Computed values

| formula | space group | system | method | remark | solute–vacancy binding energy (positive = attractive) [eV] |
|---|---|---|---|---|---|
| OsAl | Pm-3m | Ru diffusion by exchange with a vacancy, on the Al sublattice, in a pair with one Al vacancy | optB86b-vdW on r2SCAN geometries | not checked against measurements; in the lowest pair an atom of Os has filled the Al vacancy and left its own site empty | 0.93 |
| RuTi | Pm-3m | Au diffusion by exchange with a vacancy, on the Ru sublattice, in a pair with one Ru vacancy | optB86b-vdW on r2SCAN geometries | not checked against measurements | 0.20 |
| dititanium nitride (Ti2N) | P4_2/mnm | Zr diffusion by exchange with a vacancy, on the Ti sublattice, in a pair with one Ti vacancy | RPBE on r2SCAN geometries | not checked against measurements | 0.16 |
| RhAl | Pm-3m | Cr migration by the vacancy mechanism, on Rh's site, paired with a vacancy of Rh | PBEsol on r2SCAN geometries | not checked against measurements | 0.09 |
| Ni2Al3 | P-3m1 | Hf diffusion by exchange with a vacancy, Hf substituting for Ni together with an Ni vacancy as the initial state, whose lowest-energy solute-vacancy complex places Hf on an Al site | PBEsol on r2SCAN geometries | not checked against measurements; may not be converged with the cell's size; the host rearranges differently round the pair and the lone vacancy | 1.65 |
| vanadium(III) nitride (VN) | P-6m2 | Zn diffusion by exchange with a vacancy, on the N sublattice, in a pair with one N vacancy | RPBE on r2SCAN geometries | not checked against measurements; a structure wasn't relaxed in its final electronic state | 0.38 |
| nickel disilicide (NiSi2) | Fm-3m | Fe diffusion by exchange with a vacancy, on the Ni sublattice, in a pair with one Ni vacancy | r2SCAN | not checked against measurements | -0.01 |
| RhSi | Pnma | Ag migration by the vacancy mechanism, on Rh's site, paired with a vacancy of Rh, axes b < a < c | RPBE on r2SCAN geometries | not checked against measurements | 0.35 |